First-principles data

When V6C3N2 in C2/m is calculated with DFT-PBEsol, the theoretical band gap is 0.00 eV.
When stannite Cu2ZnGeSe4 in I-42m (+1.8% shear strain between [001] and [100]) is calculated with DFT-HSE06, the theoretical band gap is 0.90 eV. In the lab, unstrained Cu2ZnGeSe4 (phase not stated) shows a band gap of 1.6 eV (direct).
When BaSb2B2O7 in R32 is calculated with DFT-PBEsol, the theoretical band gap is 2.39 eV.
When Mg2ZnP2 in P3m1 is calculated with MN15, the theoretical band gap is 3.34 eV.
We ran DFT-HSE06 on NbAsS in Immm (-1.5% uniaxial strain along [001]) and found that its theoretical band gap is 0.00 eV.
When BaLaZn4 in P6/mmm is calculated with HSE12s, the theoretical band gap is 0.00 eV.
We ran DFT-r2SCAN on Pb6S2TeSe3 in Cm and found that its theoretical band gap is 0.74 eV.
When Sn2SeS3 in R-3m (+1.2% equibiaxial strain in (0001)) is calculated with DD-r²SCANH, the theoretical band gap is 1.85 eV.
When L12 MnNi3 in Pm-3m (+1.6% biaxial strain in the (001) plane) is calculated with PBEsol+DMFT, the theoretical band gap is 0.00 eV. Experiment gives unstrained MnNi3 (ordered fcc, Pm-3m) a band gap of 0 eV (metallic, no gap).
When PtAl4Ga in P4/mmm is calculated with HSE12s, the theoretical band gap is 0.00 eV.
We ran optB86b-vdW on Sc2Au2CuAg in I4/mmm and found that its theoretical band gap is 0.00 eV.
We ran DFT (LDA) on Ca2Zn2Al in Immm and found that its theoretical band gap is 0.00 eV.
We ran sX-LDA on Cd3AsBr2Cl in Pm and found that its theoretical band gap is 1.25 eV.
When HfZr2S2Se4 in P3m1 (under 3 GPa) is calculated with HISS, the theoretical band gap is 1.11 eV.
When Be2SSe in I-42d (under 16 GPa) is calculated with LDA (VWN), the theoretical band gap is 2.33 eV.
We ran r²SCAN+rVV10+SOC on CaLaRu2Sn2 in P4mm and found that its theoretical band gap is 0.00 eV.
We ran r²SCAN50 on Zn2Cd4SeTe5 in P3m1 and found that its theoretical band gap is 3.66 eV.
We ran DFT-HSE06 on NaNbO3 in P4mm and found that its theoretical band gap is 3.11 eV. Experimentally, NaNbO3 (Pbcm) has a band gap of 3.4 eV (photoconductivity).
We ran N12-SX on NiAuPb2 in P-3m1 (-3.6% equibiaxial strain in (10-10)) and found that its theoretical band gap is 0.00 eV.
When SiC in Imm2 (+1.6% equibiaxial strain in (100)) is calculated with LC-ωPBE, the theoretical band gap is 6.30 eV. Experimentally, unstrained SiC (4H, P63mc) has a band gap of 3.2 eV (298 K).
When Fr2ZnF4 in I4/mmm is calculated with DFT-PBEsol, the theoretical band gap is 4.15 eV.
We ran DD-PBE0 on SnO2 in Pnma and found that its theoretical band gap is 4.14 eV. Experimentally, SnO2 (phase not stated) has a band gap of 3.5 eV (before swift heavy ion irradiation).
When Al4P2AsSb in R3m (at 2 GPa) is calculated with DFT-HSE06, the theoretical band gap is 0.74 eV.
When RbNaAl2Si2 in P4mm is calculated with DFT-PBEsol, the theoretical band gap is 0.00 eV.
We ran DFT (LDA) on Sr2Pb4Sb3As in Cm (remark: doubtful: the gap is so narrow that the bands may be crossed or inverted) and found that its theoretical band gap is 0.12 eV.
When AlB3P2Sb2 in Cmm2 (under 12 GPa) is calculated with DFT-HSE06 (remark: doubtful), the theoretical band gap is 0.24 eV.
When MgGaPd2 in Fm-3m is calculated with DFT-HSE06, the theoretical band gap is 0.00 eV.
We ran DFT-HSE06 on NiPt2Te6 in R-3 and found that its theoretical band gap is 0.00 eV.
When Ir6Zn3Al2Ga in Immm ([001]–[010] shear strain: +1.2%) is calculated with DFT-r2SCAN, the theoretical band gap is 0.00 eV.
When BeCu2BrCl3 in Cm (-2.4% equibiaxial strain in (010)) is calculated with RS-DDH, the theoretical band gap is 4.88 eV.
We ran DFT-HSE06 on ZnRh2In in Fm-3m (constrained to the LiRh2In lattice) and found that its theoretical band gap is 0.00 eV.
When CaSn2 in Cmcm is calculated with HISS, the theoretical band gap is 0.00 eV.